* InScO₃ (P3m1): PBE0 computed smallest direct gap 4.372 eV
* TaTi₃Si₄ (Pmmm), ε_biax = -2.4% in the (100) plane: MACE-MPA-0 (machine-learned potential) strain energy per atom 8.904 meV per atom, average in-plane stress (σ_xx + σ_yy)/2 (tensile > 0) -3.893 GPa
* SnSi₇C₈ (Cm), ε_biax = -1% in the (001) plane: MACE-MPA-0+D3(BJ) (machine-learned potential) volume 10.8 A^3/atom
* GeSi7 (P-43m), -2.25% biaxial strain in the (001) plane: GGA-PBE volume 20.2 A^3/atom